Calculated properties

formula & symmetry & theory & result \\
\hline
Mg3MnO4 & R-3m & r²SCAN+U & volume 9.7 Å³ per atom \\
Bi$_{3}$BrO$_{4}$ & P4/mmm, No. 123 & r²SCAN+rVV10 & net magnetic moment 0.00 μB per atom \\
NiPSc & P6$_{3}$/mmc, No. 194 & GGA-PBE & net magnetic moment 0.00 μB per atom \\
Gd$_{2}$H$_{3}$LuS$_{3}$ & P-6m2, No. 187 & r²SCAN & computed band gap 2.12 eV \\
YZrPt4 & Amm2 & r²SCAN & density 15.03 g/cm³; energy above competing phases 109 meV/atom; cohesive energy 6.51 eV/atom; states at Fermi level 0.33 per eV per atom \\
AgF$_{2}$FeO & Ima2, No. 46 & r²SCAN+U & computed least direct gap 2.00 eV \\
C$_{2}$CaO$_{6}$Pb & R-3, No. 148 & r²SCAN+rVV10 & shear modulus 26 GPa; Young's modulus 70 GPa \\
dolomite-type B$_{2}$O$_{6}$SnSr & - & r²SCAN+U & density 4.51 g/cm³; energy above competing phases -22 meV/atom \\
PSi$_{2}$Th$_{6}$ & I4/mcm, No. 140 & r²SCAN & density 10.13 g/cm³; energy above competing phases 74 meV/atom; cohesive energy 6.07 eV/atom; states at Fermi level 0.59 per eV per atom \\
B$_{2}$V & P6$_{3}$/mmc, No. 194 & GGA-PBE & net magnetic moment 0.00 μB per atom \\
LiPaO3 & I41/amd & GGA-PBE & density 6.30 g/cm³; energy above competing phases 96 meV/atom; cohesive energy 6.64 eV/atom \\
As$_{3}$KMn$_{2}$Zn$_{2}$ & R-3m, No. 166 & r²SCAN & density 4.79 g/cm³; energy above competing phases -16 meV/atom; cohesive energy 2.85 eV/atom \\
GdLiS$_{2}$ & R-3m, No. 166 & r²SCAN & largest atomic moment 6.96 μB; magnetisation 0.00 T; lead of parallel spins over the best other order -2 meV per magnetic atom \\
PdPtBr4 & P-1 & r²SCAN+rVV10 & net magnetic moment 0.00 μB per atom \\
Ba$_{2}$Pt & Pnnm, No. 58 & GGA-PBE & net magnetic moment 0.00 μB per atom \\
HoVB4 & P6/mmm & GGA-PBE & bulk modulus 217 GPa \\
Ba2C2S & P4/nmm & r²SCAN & net magnetic moment 0.00 μB per atom \\
Heusler YCu2In & Fm-3m & GGA-PBE & density 7.46 g/cm³; energy above competing phases 28 meV/atom; cohesive energy 3.72 eV/atom; states at Fermi level 0.37 per eV per atom \\
CoMgO$_{2}$ & Fd-3m, No. 227 & r²SCAN+U & density 5.03 g/cm³; energy above competing phases 8 meV/atom \\
Cl$_{2}$O$_{2}$W & Cc, No. 9 & r²SCAN+rVV10 & net magnetic moment 0.00 μB per atom \\
Cs10Cu9Cl20 & P-1 & r²SCAN & volume 34.1 Å³ per atom \\
Ca6N3IF2 & P-3m1 & r²SCANh & volume 17.6 Å³ per atom \\
BO$_{3}$Tl$_{3}$ & P6$_{3}$/m, No. 176 & HSE & formation energy -1.33 eV per atom \\
AsF$_{6}$Rb & R-3, No. 148 & diffusion Monte Carlo on cohesion (with LDA's fixed nodes, against r²SCAN) & correction by diffusion Monte Carlo to the cohesive energy 0.05 eV per atom \\